{"formula": "RaSr23Zr4O32", "sg": "Cmmm", "xc": "DFT (r2SCAN)", "atomic volume [Å³/atom]": 18}
{"formula": "Cu2HgSiTe2Se2", "sg": "Fmm2", "case": "(100)-oriented surface", "xc": "r2SCAN+rVV10", "specific surface energy [J m-2]": 0.6}
{"formula": "CdInAsS", "sg": "R3m", "xc": "HSE06+D3", "formation enthalpy [eV per atom]": -0.5}
{"formula": "ZnAlBiTe", "sg": "R3m", "xc": "r2SCAN+rVV10", "magnetic moment per atom [μ_B/atom]": 0.0}